{"formula": "Se6 Sn5", "sg": "R-3m", "xc": "SCAN+rVV10", "remark": "doubtful: it includes the strain energy of another functional's geometry", "formation energy [eV/atom]": -0.36}
{"formula": "NpOs2Si2", "sg": "I4/mmm", "xc": "PBEsol", "formation energy [eV/atom]": -0.35}
{"formula": "F6 Os1 Rb1", "sg": "R-3m", "xc": "HSE06", "formation energy [eV/atom]": -2.25}
{"formula": "ZrGa2-type TiAl2", "xc": "r2SCAN", "remark": "doubtful: it includes the strain energy of another functional's geometry", "formation energy [eV/atom]": -0.48}
{"formula": "Ge1 Hf1 Ni1 Si1", "sg": "P4/nmm", "xc": "r2SCAN+rVV10", "remark": "doubtful: it includes the strain energy of another functional's geometry", "formation energy [eV/atom]": -0.62}
{"formula": "Au1 Co1 Rh1", "sg": "P4/nmm", "xc": "r2SCAN", "remark": "doubtful", "formation energy [eV/atom]": 0.07}
{"formula": "oxammite (C2H10N2O5)", "xc": "rVV10", "formation energy [eV/atom]": -0.87}
{"formula": "Ag1 Mn1 S2", "sg": "P63/mmc", "xc": "r2SCAN", "remark": "doubtful: it relaxed to a cell whose proportions differ from the given one's by over 8%", "formation energy [eV/atom]": -0.61}